First-principles data

BiNaKFr [No. 164] / PET-MAD-S 1.6 (machine-learned potential) / E_f -0.50 eV per atom
Hf2Zr3S7Se3 [No. 156] / PET-OMAD-S+D3(BJ) (machine-learned potential) / arithmetic mean of the Voigt and Reuss shear moduli 32.68 GPa / polycrystalline Young's modulus (Hill) 79.51 GPa / elastic constant C11 127.9 GPa / elastic constant C12 25.49 GPa / elastic constant C13 18.16 GPa / elastic constant C33 64.65 GPa
IrAl2 [Fm-3m], -2% uniaxial strain along [111] / r2SCAN-L / calculated VBM–CBM gap 0.00 eV
antimony pentachloride (SbCl5) [No. 14] / LDA / directionally averaged hole effective mass (harmonic mean) 2.336 mₑ
Al2Cd2S2Se3 [No. 164] / r2SCAN+D3(BJ) / volume per atom 23.1 Å³ per atom
C12H14MnN4O14 [No. 2] / PBE0-1/3 / magnetic moment per atom 0.11 μ_B/atom
CdLi2SiS2Se2 [No. 9], +1.5% equibiaxial strain in (001), other strain components zero / CHGNet 0.3.0 (machine-learned potential) / strain energy per atom 1.932 meV atom⁻¹ / average in-plane normal stress (+ tensile, − compressive) 0.847 GPa
ZrMnGaC [P-6m2] / MACE-MPA-0 (machine-learned potential) (remark: without LO-TO splitting) / top zone-centre optical mode 529 cm^-1
V3WNi3Si5 [R3m] / BEEF-vdW / magnetic moment per atom 0.10 μ_B/atom
La2NiS4 [Fmmm] / HSE06 / E_f -1.91 eV per atom
HfSn3O8 [C222] / LAK (remark: doubtful) / directionally averaged hole effective mass (harmonic mean) 3.185 mₑ
InVHf2 [No. 123], biaxially strained by +0.5% in the (001) plane / PBEsol / calculated VBM–CBM gap 0.00 eV
ordered GeSe0.5Te0.5, nanosheet, +0.75% equibiaxial in-plane strain / vdW-DF-cx (remark: doubtful) / EA 3.64 eV
Ba2Zn2Ge [C2/c] / PBEsol / volume per atom 27.3 Å³ per atom
Mg2Hg3S2Te3 [Imm2], at 6 GPa / PET-OMAD-S (machine-learned potential) / volume per atom 21.9 Å³ per atom
BiNi4Hf4Sb3 [No. 42] / rVV10 / volume per atom 21.9 Å³ per atom